Li2ZnSiTe4 [I-42m]
functional: r²SCAN+rVV10
bulk modulus: 34 GPa